DFT results

r²SCAN predicts that a neutral H interstitial in Cu7Al (Fm-3m) (32-atom cell, Al-rich) has a formation energy E_f of 0.49 eV.

AM05 gives the neutral point defect Al_Ga (site 3 of 3) in InGa3Al3Sb7 (Imm2) (28-atom simulation cell, with respect to the elemental phases) (remark: doubtful: it includes the strain energy of another functional's geometry) a formation energy E_f of 0.10 eV.